Computed values

C16H8Ag2F6N2O4 (C2/c, no. 15) was studied in r2SCAN+rVV10, where its energy above hull equals 271 meV/atom, its cohesive energy equals 5.13 eV/atom and its density equals 2.53 g/cm³.
Within r2SCAN, La3Rh4Ga2 (C2/m, no. 12) is found to have a states at the Fermi level of 0.56 per eV per atom.
Within r2SCAN, hexagonal perovskite NaBa3Ru2O9 is found to have an interband ε2 (0.5 eV) of 11, an interband ε2 (0.75 eV) of 0.45, an interband ε2 (1 eV) of 0.11, an interband ε2 (1.25 eV) of 1.1, an interband ε2 (1.5 eV) of 2.2 and an interband ε2 (2 eV) of 0.97.
Within r2SCAN, CaLa3Ru (Pm-3m, no. 221) is found to have a computed band gap of 0.00 eV.